DFT results

1. L12 Ag3In, +3% [001] uniaxial strain: GGA-PBE (remark: doubtful: the k-mesh, or the interpolation on it, may be too coarse) strain energy per atom -1.674 meV atom⁻¹, uniaxial tensile stress (negative in compression) 0.051 GPa